Formula & Symmetry & Case & lab value & Method & Remark & Calculated band gap [eV] \\
\hline
NbVW & P-3m1 & [0001], [1-100] shear strain component = +5.4% & - & HISS & doubtful: it relaxed to a cell whose proportions differ from the given one's by over 8% & 0.0 \\
hexagonal WSi2 & P6_222 & +2% biaxial (10-10) strain at constant perpendicular cell length & WSi2 (hexagonal, P6222): band gap 0.4 eV (film, from temperature dependence of resistivity, resistivity versus temperature) & LMBJ & doubtful: the gap is so narrow that the bands may be crossed or inverted & 0.1 \\
GaBiTeSe & Cm & - & - & evGW@r²SCAN & - & 0.3 \\
CoAuP & P4/nmm & - & - & HISS+SOC & - & 0.0 \\
Ca2HfZrSb2P2 & P2/m & - & - & HSE06 hybrid DFT & - & 0.0 \\
t-HfO2 & - & biaxially strained by +2.4% in the (100) plane & unstrained HfO2 (phase not stated): band gap 5.6 eV & WC & - & 4.5 \\
Cd2Y6Ga3Si & I4mm & - & - & HSE06 hybrid DFT & - & 0.0 \\
Cs2H2S & I4/mmm & on the lattice of Rb2H2S & - & DSH & - & 4.5 \\